- α-quartz SiO2(0001) with 9.7 geminal silanols per nm², etch step (*O)SiF3 + F2(g) → *OF + SiF4(g) (F2 breaking the last Si-O back bond; once the site has reacted with 1 HF), 1.44 nm² cell: RPBE//r2SCAN+rVV10 (remark: not checked against measurements) reaction energy (from the separated reactants to the separated products) -1.60 eV
- cubic germanium in Fd-3m, No. 227, Al_Ge at the perfect screw dislocation, Burgers vector 1/2⟨110⟩, line along ⟨110⟩, core structure: glide set, reconstructed with a double period, one defect per 16.1 Å of line: HSE06 on r2SCAN geometries (remark: the same calculation in r2SCAN missed its lab check in Si; an electronic state is unsure) binding energy to the dislocation (positive if they attract, charge -1) 0.22 eV
- beta-gallia, (Be_Ga + Li_i) complex, Ga site with CN = 4, q = 0, Cs defect geometry: RPBE at r2SCAN's lattice mean distance from Be to 3 O neighbours (for the defect's Be) 1.567 Å, bond length Li-O (the shortest at the defect) 1.758 Å
- O_i near the m-HfO2(001)/a-SiO2 interface, 2.2 Å into the monoclinic HfO2 from interface 1, bonded to 2 Hf + 1 O at charge +2, bonded to 2 Hf + 1 Si at charge -2: HISS (remark: one site in one model; the defect moves or rebonds away from this site; not converged with the cell's size; its depth differs with its charge; the same calculation in HSE06 missed its lab check) effective correlation energy U (charge +1) 0.94 eV, effective correlation energy U (charge 0) 0.54 eV, effective correlation energy U (charge -1) -0.99 eV